r2SCAN+rVV10 predicts that Ga(010) on Ta-ended ε-TaN-type TaN(0001) has an interface separation energy of 4.31 J/m2, a metal–substrate work of adhesion W_a (not exceeding 2σ_metal) of 2.64 J/m2, a θ_c of 0 degrees and an interfacial distance of 1.85 Å.

r2SCAN+rVV10 gives Cu(001) on Pt2Si(101) (ThH2 structure) an interface separation energy of 2.92 J/m2, a metal–substrate work of adhesion W_a (not exceeding 2σ_metal) of 2.92 J/m2, a θ_c of 64 degrees and an interfacial distance of 1.96 Å.